Computed values

Crystal, Symmetry, Theory, Atomic volume [A^3/atom]
Cu2ZnGeTe3S, Cm, r²SCAN, 24.8